Relaxed structures from a DFT study of the aqueous cleavage of the Si-B bond of SiH2(OH)-BH3⁻ (a cluster model of boron-doped silicon) by HF2⁻ with NH4⁺; 3 further explicit waters, its parts already together

They can include metastable forms and fragments. Learned potentials proposed many of the starting structures.

The reactants' complex (1 B, 2 F, 17 H, 1 N, 4 O and 1 Si atoms, charge -1, singlet), relaxed in B3LYP-D4 in a continuum of water:
26
pbc="F F F"
O 0.391 -1.778 -0.847
Si 1.873 -1.276 -1.528
B 2.188 0.692 -1.614
F -1.877 -0.78 -1.973
F -2.664 0.709 -0.401
N -0.304 1.991 0.175
O -0.153 -1.579 1.833
O 0.751 0.87 2.543
O -2.791 -0.72 1.846
H -0.414 -1.41 -1.272
H 1.941 -1.978 -2.863
H 2.845 -2.058 -0.691
H 1.209 1.244 -2.136
H 2.369 1.138 -0.476
H 3.192 0.893 -2.309
H -2.259 -0.09 -1.26
H -1.228 1.547 -0.027
H -0.407 3.01 0.2
H 0.374 1.735 -0.565
H 0.069 1.647 1.091
H 0.067 -1.669 0.873
H -1.113 -1.353 1.848
H 0.495 -0.066 2.319
H 1.719 0.886 2.495
H -3.46 -1.411 1.727
H -2.813 -0.192 1.011

The products' complex (1 B, 2 F, 17 H, 1 N, 4 O and 1 Si atoms, charge -1, singlet), relaxed in B3LYP-D4 in a continuum of water:
26
pbc="F F F"
O -1.063 -1.08 -0.194
Si -0.401 -1.933 1.1
B -2.435 2.017 -0.301
F 0.31 -3.076 -0.042
F -1.089 -0.804 2.282
N 1.061 0.084 -1.654
O 2.449 -2.425 -1.57
O -0.197 1.759 2.063
O 2.003 1.729 0.439
H -1.613 -0.302 0.033
H 0.962 -1.557 1.554
H -1.181 -3.035 1.713
H -3.411 2.457 -0.921
H -2.751 0.949 0.249
H -1.482 1.838 -1.068
H -2.117 2.842 0.574
H 0.168 -0.291 -1.269
H 0.895 0.578 -2.535
H 1.472 0.732 -0.942
H 1.697 -0.726 -1.804
H 1.697 -2.764 -1.035
H 2.465 -2.981 -2.364
H -0.896 2.128 1.481
H -0.494 0.836 2.219
H 2.72 1.297 0.929
H 1.23 1.727 1.062

An intermediate (1 B, 2 F, 17 H, 1 N, 4 O and 1 Si atoms, charge -1, singlet), relaxed in B3LYP-D4 in a continuum of water:
26
pbc="F F F"
O -0.313 -1.789 -2.118
Si -1.199 -0.42 -2.096
B -0.386 1.687 -2.094
F 1.112 0.56 2.589
F 1.201 -2.253 -0.205
N 2.286 0.145 0.281
O -2.371 -0.78 2.037
O -1.034 1.687 1.654
O 0.18 -1.915 2.24
H 0.3 -2.009 -1.325
H -1.925 -0.373 -3.373
H -2.003 -0.325 -0.867
H -1.609 1.595 -2.129
H -0.002 2.168 -1.049
H 0.067 2.12 -3.131
H 0.145 0.513 -2.034
H 3.309 0.144 0.325
H 1.983 0.834 -0.414
H 1.872 0.387 1.232
H 1.931 -0.812 0.01
H -2.04 0.128 1.862
H -1.536 -1.299 2.097
H -0.852 1.843 0.714
H -0.19 1.29 2.014
H 0.525 -2.108 1.334
H 0.546 -1.017 2.446
